## clean (100) surface of Si<sub>0.5</sub>Ge<sub>0.5</sub> with a p(2×2) arrangement of buckled dimers, one impact of a neutral 50 eV Ar atom, incident at 30° from the normal, on a line that passes 1.60 Å from Ge 1.5 Å below the top and 0.75 Å from Ge 2.9 Å below the top, slab at 0 K, depths below the host's highest atom, negative above it
r²SCAN molecular dynamics results
remark: one trajectory, not a mean
rise in potential energy 0.8 fs into the simulation: -0.04 eV
rise in potential energy 5 fs into the simulation: 0.00 eV
rise in potential energy 9.2 fs into the simulation: 0.22 eV
rise in potential energy 13.4 fs into the simulation: 0.94 eV
rise in potential energy 17.7 fs into the simulation: 2.89 eV
rise in potential energy 22 fs into the simulation: 7.80 eV

## fluorinated monoclinic HfO2(-111), with 18.3 F per nm², one impact of a neutral 25 eV Kr atom, incident along the normal, aimed at a point 0.1 Å from the highest Hf atom, on a line that passes 0.54 Å from F 1.8 Å above the top and 0.10 Å from Hf at the top, slab at 0 K, depths below the host's highest atom, negative above it
r²SCAN molecular dynamics results
remark: one trajectory, not a mean
rise in potential energy 91.4 fs into the simulation: 10.68 eV
rise in potential energy 125.5 fs into the simulation: 14.27 eV
rise in potential energy 156.8 fs into the simulation: 13.84 eV
rise in potential energy 210.2 fs into the simulation: 10.37 eV
rise in potential energy 237.2 fs into the simulation: 10.77 eV
rise in potential energy 279.2 fs into the simulation: 9.29 eV

## clean Al(111) surface after addition of 29.0 F/nm², recoil ejection of Al from the surface, kick along the outward normal to the Al atom, which has 6 Al-F and 3 Al-Al bonds to the surface and lies 0.98 Å below the highest atom, 0.83 nm² cell at 0 K, one trajectory after a recoil of 22.91 eV
r²SCAN molecular dynamics results
rise in potential energy 4.28 fs into the simulation: 2.40 eV
rise in potential energy 8.94 fs into the simulation: 4.92 eV
rise in potential energy 13.04 fs into the simulation: 4.54 eV
rise in potential energy 18.05 fs into the simulation: 5.74 eV
rise in potential energy 22.48 fs into the simulation: 8.19 eV
rise in potential energy 28.44 fs into the simulation: 10.77 eV

## Si(100)-(2×1), with one F on each dimer atom, one impact of a neutral 25 eV Cl atom, incident along the normal, on a line that passes 1.31 Å from Si 2.5 Å below the top and 0.63 Å from Si 3.9 Å below the top, slab at 0 K, depths below the host's highest atom, negative above it
r²SCAN molecular dynamics results
remark: one trajectory, not a mean
rise in potential energy 0.8 fs into the simulation: -0.12 eV
rise in potential energy 6.2 fs into the simulation: -0.07 eV
rise in potential energy 11.6 fs into the simulation: 0.12 eV
rise in potential energy 17 fs into the simulation: 0.36 eV
rise in potential energy 22.4 fs into the simulation: 0.35 eV
rise in potential energy 27.9 fs into the simulation: -0.38 eV

## bare a-Al<sub>2</sub>O<sub>3</sub>, recoil ejection of Al from the surface, Al atom 1.23 Å below the topmost atom, with 4 Al-O bonds to the surface, 19.55 eV recoil along the outward surface normal, 1.11 nm² cell, 0 K, single trajectory
r²SCAN molecular dynamics results
remark: a learned potential made the glass
rise in potential energy 4.62 fs into the simulation: 1.55 eV
rise in potential energy 9.54 fs into the simulation: 4.20 eV
rise in potential energy 14.04 fs into the simulation: 6.42 eV
rise in potential energy 20.08 fs into the simulation: 8.82 eV
rise in potential energy 27.04 fs into the simulation: 10.60 eV
rise in potential energy 33.41 fs into the simulation: 11.63 eV

## amorphous SiO2 with 2.1 OSiMe3 and 2.1 OH per nm², recoil ejection of OH from the surface, kick along the outward normal to the group OH as a whole, which has 1 O-Si bond to the surface and whose O lies 4.09 Å below the highest atom, 1.45 nm² cell at 0 K, one trajectory after a recoil of 8.33 eV
r²SCAN molecular dynamics results
remark: may be off, as the trajectory didn't conserve energy well; a learned potential made the glass
rise in potential energy 200.13 fs into the simulation: 7.19 eV
rise in potential energy 288.63 fs into the simulation: 7.15 eV
rise in potential energy 366.63 fs into the simulation: 6.85 eV
rise in potential energy 428.13 fs into the simulation: 6.94 eV
rise in potential energy 486.63 fs into the simulation: 6.84 eV
rise in potential energy 557.13 fs into the simulation: 6.87 eV